DFT results

* orthorhombic LaRhGe2 [Immm, No. 71]: r2SCAN meta-GGA 400–700 nm absorption cross section per volume of a sphere in water in the small-particle limit 14 μm²/μm³, 700–1350 nm absorption cross section per volume of a sphere in water in the small-particle limit 6.4 μm²/μm³
* hexagonal La3Mg3Pd2Au [P-62m, No. 189]: r2SCAN meta-GGA 400–700 nm absorption cross section per volume of a sphere in water in the small-particle limit 24 μm²/μm³, 700–1350 nm absorption cross section per volume of a sphere in water in the small-particle limit 5.4 μm²/μm³
* monoclinic Nb4Pd4Pt3 [C2/m, No. 12]: r2SCAN meta-GGA 400–700 nm absorption cross section per volume of a sphere in water in the small-particle limit 11 μm²/μm³, 700–1350 nm absorption cross section per volume of a sphere in water in the small-particle limit 4.0 μm²/μm³
* Y3Al3Ge2 [Cmcm]: r2SCAN meta-GGA 400–700 nm absorption cross section per volume of a sphere in water in the small-particle limit 14 μm²/μm³, 700–1350 nm absorption cross section per volume of a sphere in water in the small-particle limit 5.3 μm²/μm³